Simulation summary

r2SCAN+D3(BJ) run on HfTi2S6 (R-3, #148) finished: formation energy per atom = -1.68 eV/atom
PBEsol+D3 run on Cd3Hg2S5 (R3m, #160), -2% axial strain in the [0001] direction finished: volume = 24.3 Å³/atom
HSE06 run on BaScPt2Zn (I-4m2) finished: lowest optical-branch frequency at the BZ center (negative for an imaginary mode) = 82.71 cm⁻¹
r2SCAN run on La2AgAuIn2Ga4 (C2, #5), (001) plane strained biaxially by -1.6% finished: density of states N(E) averaged over approximately EF ± 0.2 eV = 0.296 states/eV per atom, strain energy per atom = 5.615 meV per atom, mean in-plane normal stress in the tension-positive convention = -2.585 GPa
MACE-MPA-0 (machine-learned potential) run on La4Mg3Ga (R-3m, #166), +3% axial strain in the [1-100] direction (remark: without LO-TO splitting) finished: highest Γ-point phonon frequency = 197 cm⁻¹
HSE06 run on Li4AgAu3S4 (C2/m, #12) (remark: without LO-TO splitting) finished: highest Γ-point phonon frequency = 387 cm⁻¹
rigid-ion Morse (force field) run on Zn2SnSiO6 (R3, #146) finished: lowest optical-branch frequency at the BZ center (negative for an imaginary mode) = 135.0 cm⁻¹
HSE06 run on InGa6P7 (Imm2), +2.4% biaxial strain in the (001) plane finished: computed minimum direct band gap = 2.092 eV